First-principles data

tetragonal palladium thallium phosphide Pd5TlP [P4/mmm, no. 123] by G0W0@r2SCAN -> lifetime of electrons at 2 eV by G0W0 11.8 fs, inelastic mean free path of electrons at 2 eV by G0W0 8.2 nm, inelastic mean free path of electrons at 5 eV by G0W0 2.0 nm, lifetime of holes at 2 eV by G0W0 12.0 fs, inelastic mean free path of holes at 2 eV by G0W0 2.3 nm
monoclinic barium magnesium hydride Ba2Mg3H10 [C2/m, no. 12] by hybrid DFT (HSE06) -> calculated least direct gap 4.48 eV
tetragonal In2Ba3O5F2 [I4/mmm, no. 139] by DFT (r2SCAN) -> net moment 0.00 μB per atom
monoclinic rubidium vanadium oxide RbV3O8 [P21/m, no. 11], temperature: 300, mass of: Rb, mass: 204.4 by Boltzmann equation in r2SCAN, with Rb's mass set to 204.4 -> share of the lattice thermal conductivity that is tunnelling between modes at 300 K by the Boltzmann equation in r2SCAN, with one element's mass changed 24.00 %, share of the heat-carrying phonons' scattering that is by four-phonon collisions at 300 K by the Boltzmann equation in r2SCAN, with one element's mass changed 10.0 %, free path beyond which half of the heat is carried at 300 K by the Boltzmann equation in r2SCAN, with one element's mass changed 2.5 nm, lattice thermal conductivity along a at 300 K by the Boltzmann equation in r2SCAN, with one element's mass changed 1.71 W/(m K), lattice thermal conductivity along b at 300 K by the Boltzmann equation in r2SCAN, with one element's mass changed 1.56 W/(m K), lattice thermal conductivity along c at 300 K by the Boltzmann equation in r2SCAN, with one element's mass changed 0.62 W/(m K)
orthorhombic bismuth indium telluride BiInTe [Pnma, no. 62] by DFT (r2SCAN) -> electron-phonon coupling λ with 0.1 electrons per atom in r2SCAN 1.56, logarithmic mean energy of the phonons that couple with 0.1 electrons per atom in r2SCAN 4.1 meV, superconducting temperature by anisotropic theory with 0.1 electrons per atom in r2SCAN 6.3 K, superconducting temperature with 0.1 electrons per atom in r2SCAN 6.1 K
orthorhombic Y-Pt-Ga compound Y2Pt3Ga5 [Cmc21, no. 36] by DFT (r2SCAN) -> volume 17.9 Å³ per atom
Dion–Jacobson Nb3Ca2RbO10 by hybrid DFT (HSE06) -> calculated band gap 3.02 eV
hexagonal Mg-Ga compound MgGa2 [P6/mmm, no. 191] by DFT (r2SCAN) -> density 5.02 g/cm³, energy above competing phases 62 meV/atom, cohesive energy 2.55 eV/atom, states at Fermi level 0.31 per eV per atom
tetragonal calcium iridium germanide CaIr2Ge2 [I4/mmm, no. 139] by Ziman's formula (on r2SCAN's electron-phonon coupling, with PBEsol's spin-orbit correction) -> rise of the phonon-limited resistivity with temperature at 300 K in r2SCAN, with any correction for spin-orbit coupling 0.359 % per K
trigonal GaGeSb [P-3m1, no. 164] by r2SCAN+rVV10 -> density 5.49 g/cm³, energy above competing phases 83 meV/atom, cohesive energy 3.35 eV/atom, states at Fermi level 0.05 per eV per atom
half-Heusler PtYSb, temperature: 300 by DFT-PBEsol -> lattice thermal conductivity along c at 300 K by the Boltzmann equation in PBEsol 5.38 W/(m K)
cubic cadmium niobium oxide Cd2Nb2O7 [Fd-3m, no. 227] by hybrid DFT (HSE06) -> net moment 0.00 μB per atom
Sr2Ga2O5 [Pbam] by DFT (r2SCAN) -> net moment 0.00 μB per atom
tetragonal lanthanum niobium germanide LaNb2Ge2(103) surface [I4/mmm, no. 139] by DFT-PBEsol -> work function 3.46 eV
SbAs2Se6 [C2/c] by r2SCAN+rVV10 -> shear modulus 18 GPa, Young's modulus 45 GPa
chalcopyrite GaAgTe2 by DFT (r2SCAN) -> lattice thermal conductivity in r2SCAN at 300 K in the best direction 1.73 W/(m K)